First-principles data

Calculations on Co3PdNi2 (P-6m2) with r2SCAN+rVV10 yield an average DOS within approximately ±0.2 eV of the Fermi level of 0.945 states/eV per atom, a near-EF spin polarization of -70.74 % and a maximum spin magnetic moment on a single atom of 2.046 μ_B.
With DFT (r2SCAN), we obtain for a neutral In vacancy (site 1 of 3) in In5GaN6 (R3) (24-atom cell) a mean radial displacement of the defect's first coordination shell (positive outward) of 0.258 angstrom and a greatest distance moved by any host atom of 0.347 angstrom.
With HSE12s, we obtain for the (010) facet of monoclinic MgAgInSe3 (#8) (film thickness 6.4 Å) an ionization potential (IP) of 6.19 eV.
With SevenNet-l3i5 (machine-learned potential), we obtain for tetragonal ordered Hf0.5Ti0.5Ni4 (#83) a transverse acoustic velocity vT in polycrystalline form of 2.475 km s⁻¹ and a Debye temperature from elastic constants of 362.3 K.